Simulation summary

- In3Al2P4Sb [Cm], (010) surface, 8.2 Å film: GGA-PBEsol mean distance to the nearest neighbour 2.450 Å, distance between the film's outermost nuclei 7.449 Å, shortest distance between two atoms 2.322 Å
- rhombohedral NiClI [R3m], isolated sheet, 2 layers: PBE+D3(BJ) mean distance to the nearest neighbour 2.534 Å, height between the outermost atoms 8.920 Å, mean spacing of the layers 6.091 Å
- (11-20) trigonal ordered HgS$_{0.5}$Se$_{0.5}$ surface [P3m1], 4.3 Å film: GGA-PBE mean distance to the nearest neighbour 2.514 Å, distance between the film's outermost nuclei 2.742 Å, shortest distance between two atoms 2.474 Å
- (010) orthorhombic ordered Sc$_{0.5}$In$_{0.5}$N surface [Cmmm], 11.5 Å film: GGA-PBE mean distance to the nearest neighbour 2.235 Å, distance between the film's outermost nuclei 9.289 Å, shortest distance between two atoms 2.118 Å
- (110) B3 ZnO surface, 8.2 Å film: GGA-PBE mean distance to the nearest neighbour 1.944 Å, distance between the film's outermost nuclei 6.552 Å, shortest distance between two atoms 1.875 Å
- Ga2PSb [P3m1], (11-20) surface, 6.1 Å film: GGA-PBEsol mean distance to the nearest neighbour 2.409 Å, distance between the film's outermost nuclei 4.850 Å, shortest distance between two atoms 2.309 Å
- (010) orthorhombic Zn$_2$CrTe$_3$ surface [Imm2], 19.8 Å film: GGA-PBE mean distance to the nearest neighbour 2.656 Å, distance between the film's outermost nuclei 18.08 Å, shortest distance between two atoms 2.602 Å
- (010) orthorhombic In$_2$Sc$_2$YN$_5$ surface [Immm], 7.0 Å film: GGA-PBEsol mean distance to the nearest neighbour 2.270 Å, distance between the film's outermost nuclei 4.673 Å, shortest distance between two atoms 2.228 Å
- 2H-SnS$_2$ [P-3m1], isolated sheet, 4 layers: PBE+D3(BJ) mean distance to the nearest neighbour 2.583 Å, height between the outermost atoms 20.40 Å, mean spacing of the layers 5.812 Å
- (100) tetragonal Au$_3$Ti surface [I4/mmm], 8.5 Å film: GGA-PBE mean distance to the nearest neighbour 2.779 Å, distance between the film's outermost nuclei 6.497 Å, shortest distance between two atoms 2.708 Å
- Sn$_3$HfS$_4$Se$_4$, isolated sheet: GGA-PBEsol mean distance to the nearest neighbour 2.609 Å, height between the outermost atoms 3.257 Å, lattice constant a 7.427 Å, lattice constant b 12.87 Å, mean distance from Hf to its 6 nearest neighbours 2.604 Å, mean distance from Sn to its 6 nearest neighbours 2.644 Å
- (001) monoclinic Sn$_2$Ni$_3$Sb$_2$ surface [C2/m], 10.4 Å film: GGA-PBE mean distance to the nearest neighbour 2.557 Å, distance between the film's outermost nuclei 8.484 Å, shortest distance between two atoms 2.457 Å